formula	case	theory	remark	Gibbs free energy barrier at 25 °C (largest rise from the reactants or any preceding minimum) [kJ/mol]	log₁₀(k_TST/s⁻¹) per bond (25 °C, [preassociated etchant] = 1 M)
Hf-O bond breaking by aqueous HF/H3O⁺ etchant in the Hf(OH)3-OSi(OH)3 cluster model of Hf silicate	microsolvated by 3 additional H2O, c(preassociated etchant) = 1 mol/L, entering ligand first adds to the metal center	PBE0-D3(BJ)/SMD//B3LYP-D4	this method missed its lab check; the metal has fewer neighbors than in many solids, so may react far more easily than its film; the metal may hold too few waters; ωB97M-V's barriers on metals are below measured ones; forms with a further bridge, which can be much lower, were left out	67.0	1.1